{"compound": "monoclinic hafnium(IV) oxide", "system": "Zr–Sr complex (Zr_Hf–Sr_Hf), charge -2, atom: Zr with 7 O at 1.94 to 2.29 Å, part of the defect", "method": "PBEsol ΔSCF on r2SCAN geometries", "remark": "such values missed their lab check, which had only other elements", "Zr 3d core-level binding energy shift relative to substitutional Zr on the Hf site in charge state 0 [eV]": -0.61}